First-principles data

According to GLLB-SC, AlGaO3 (space group R3c, rhombohedral) (biaxially strained by +0.8% in the (0001) plane) (remark: doubtful) has a hole eff. mass (directional harmonic avg.) of 1.950 m_0.
According to r²SCAN, rock-salt NaI (uniaxially strained by -1.5% along [111]) has a hole eff. mass (directional harmonic avg.) of 0.856 m_0, an E_strain of 0.618 meV/atom and an axial stress under uniaxial loading (tensile positive) of -0.312 GPa.
According to GGA-PBEsol, Pb2TiMnO6 (space group Fm-3m) (remark: not the ground state; doubtful) has a hole eff. mass (directional harmonic avg.) of 1.311 m_0.
According to rev-vdW-DF2, ordered W0.25Mo0.75S0.75Te1.25 (space group Pm, monoclinic) (biaxially strained by -1.6% in the (001) plane) has a hole eff. mass (directional harmonic avg.) of 1.867 m_0, an E_strain of 7.085 meV/atom and a direction-averaged in-plane stress σ_ip (positive for tension) of -3.058 GPa.
At the GGA-PBEsol level, ordered Sn0.5Si0.5O2 (space group P-6m2, hexagonal) (remark: doubtful) shows a hole eff. mass (directional harmonic avg.) of 4.996 m_0.
According to GGA-PBEsol, ZnPb2SSe2 (space group I-4m2, tetragonal) has a hole eff. mass (directional harmonic avg.) of 0.573 m_0.
At the SCAN level, defect chalcopyrite ZnGa2S4 (space group I-4) (-2% biaxial strain in the (001) plane) shows a hole eff. mass (directional harmonic avg.) of 0.465 m_0.
At the GGA-PBE level, TiZr6GeO16 (space group C2, monoclinic) (-3.6% biaxial strain in (001), no Poisson relaxation) shows a hole eff. mass (directional harmonic avg.) of 1.828 m_0, an E_strain of 43.93 meV/atom and a direction-averaged in-plane stress σ_ip (positive for tension) of -18.44 GPa.